First-principles data

## aluminium nitride, germanium–zirconium complex (Ge_Al–Zr_Al), charge 0
DFT-r2SCAN results
remark: such values missed their lab check
initial-state N 1s binding-energy shift from the perfect crystal (mean over 2 atoms 4.2 Å from the defect's centre): -0.59 eV
initial-state N 1s binding-energy shift from the perfect crystal (one atom 5.7 Å from the defect's centre): -0.29 eV

## cubic boron nitride in F4̄3m, cubic, beryllium–hydrogen complex (Be_B–Hᵢ), charge 0
DFT-r2SCAN results
remark: such values missed their lab check
initial-state N 1s binding-energy shift from the perfect crystal (one atom 1.5 Å from the defect's centre, the lower in value of 2 sorts there): -0.44 eV
initial-state N 1s binding-energy shift from the perfect crystal (one atom 1.5 Å from the defect's centre, the higher in value of 2 sorts there): 0.74 eV
initial-state N 1s binding-energy shift from the perfect crystal (mean over 2 atoms 1.9 Å from the defect's centre): -0.86 eV
initial-state N 1s binding-energy shift from the perfect crystal (mean over 2 atoms 2.7 Å from the defect's centre): 0.11 eV

## wurtzite GaN in P63mc, interstitial Rh, charge -1
DFT-r2SCAN results
remark: such values missed their lab check
initial-state N 1s binding-energy shift from the perfect crystal (one atom 2.1 Å from the defect's centre, the lower in value of 2 sorts there): -1.20 eV
initial-state N 1s binding-energy shift from the perfect crystal (one atom 2.1 Å from the defect's centre, the higher in value of 2 sorts there): -1.14 eV
initial-state N 1s binding-energy shift from the perfect crystal (one atom 2.4 Å from the defect's centre): -0.54 eV
initial-state N 1s binding-energy shift from the perfect crystal (one atom 2.9 Å from the defect's centre): -0.53 eV
initial-state N 1s binding-energy shift from the perfect crystal (mean over 2 atoms 3.3 Å from the defect's centre, the lower in value of 2 sorts there): -0.55 eV
initial-state N 1s binding-energy shift from the perfect crystal (one atom 3.3 Å from the defect's centre, the higher in value of 2 sorts there): -0.20 eV

## beta-trisilicon tetranitride, germanium–titanium complex (Ge_Si–Ti_Si), charge 0
DFT-r2SCAN results
remark: such values missed their lab check
initial-state N 1s binding-energy shift from the perfect crystal (one atom 2.9 Å from the defect's centre): 0.07 eV
initial-state N 1s binding-energy shift from the perfect crystal (one atom 3.0 Å from the defect's centre): 0.13 eV
initial-state N 1s binding-energy shift from the perfect crystal (one atom 3.1 Å from the defect's centre): -0.38 eV
initial-state Si 2p binding-energy shift from the perfect crystal (one atom 3.7 Å from the defect's centre): -0.04 eV
initial-state N 1s binding-energy shift from the perfect crystal (one atom 3.9 Å from the defect's centre): 0.17 eV
initial-state Si 2p binding-energy shift from the perfect crystal (one atom 3.9 Å from the defect's centre, the lower in value of 2 sorts there): -0.14 eV